First-principles data

As2PtRb2 (space group Cmcm); DFT-PBE; computed Eg^dir: 0.41 eV
H5LiO6Te (space group P1); DFT-PBE; computed Eg^dir: 2.98 eV
GdO6SbTi (space group P312); r2SCAN+U; computed Eg^dir: 3.59 eV
Na2S3Th (space group C2/c); HSEsol; computed Eg^dir: 3.36 eV; crystal density: 4.43 g/cm^3; formation energy with respect to competing phases: 8 meV per atom
CaLi2O4Ti (space group I-42m); DFT-HSE06; computed Eg^dir: 6.25 eV
F6HgNiRb2 (space group P4/mmm); r2SCAN+U; computed Eg^dir: 1.38 eV
NaNdSe2 (space group R-3m); DFT-HSE06 (remark: 4f levels left out); computed Eg^dir: 3.29 eV
AlCl2I (space group C2/m); DFT-HSE06; computed Eg^dir: 5.00 eV